First-principles data

Task: estimate the rev-vdW-DF2 result for the transition state for diffusion of O into the W(110) surface (the most weakly bound atom of an adsorbed layer of 5.3 O atoms/nm² (3 per cell), with the others left on the surface, between its most stable site on the surface and that up to 2.15 Å deep) (remark: the saddle leads to a state with another adatom moved).
Answer: height of the oxygen atom over the uppermost atoms of the pristine surface -0.71 Å, nearest-neighbor O–W distance 1.98 Å, d(O–O) to the nearest other atom of the adlayer 2.63 Å and net charge on oxygen (Bader partitioning) -1.22 e